Calculated properties

ωB97M-V//r2SCAN+rVV10 predicts that tetrakis(dimethylamido)hafnium adsorbed on a full inhibitor layer of dichlorodimethylsilane (bound by SiMe2Cl2 + H* → SiC2H6Cl* + HCl; 3.3 per nm²), less one molecule per cell, on amorphous HfO2 film surface with an areal OH density of 6.7/nm² (1.19 nm² supercell) (remark: not checked against measurements; one patch of a glass that a learned potential made) has an adsorption energy of the intact molecule, negative when bound of -0.88 eV.

rev-vdW-DF2//r2SCAN+rVV10 gives tetrakis(dimethylamido)hafnium adsorbed on a full inhibitor layer of 3-hexyne (bound by hexyne + H* → C6H11*; 3.1 per nm²), less one molecule per cell, on TiN(111), with a full layer of O in the places of the next N, and H on one O in three (1.62 nm² cell) (remark: not checked against measurements) an adsorption energy of the intact molecule, negative when bound of -0.54 eV.

optB88-vdW//r2SCAN+rVV10 gives MoCl5 adsorbed on a full inhibitor layer of butanethiol (bound by BuSH → C4H9S* + ½ H2; 5.3 per nm²), less one molecule per cell, on W(110)-(2×1)-O (0.5 ML, threefold hollow sites) (1.70 nm² supercell) (remark: not checked against measurements; the adsorbed precursor is ionized, so this holds only at about one per cell; the reference layer relaxed to a lower form) an adsorption energy of the intact molecule, negative when bound of -1.70 eV.

optB88-vdW//r2SCAN+rVV10 gives bis(ethylcyclopentadienyl)ruthenium adsorbed on a full inhibitor layer of octylphosphonic acid (bound by OctPO3H2 + OH* → PC8H18O3* + H2O; 4.1 per nm²) on amorphous SiO2 film surface with an areal OH density of 4.1/nm² (1.45 nm² supercell) (remark: not checked against measurements; one patch of a glass that a learned potential made; the slab has a lower form) an adsorption energy of the intact molecule, negative when bound of -0.84 eV.

rev-vdW-DF2//r2SCAN+rVV10 gives bis(ethylcyclopentadienyl)ruthenium adsorbed on a full inhibitor layer of thiophene (bound by thiophene → C4H3S* + ½ H2; 4.7 per nm²) on clean Cu(111) (1.48 nm² supercell) (remark: not checked against measurements) an adsorption energy of the intact molecule, negative when bound of -0.66 eV.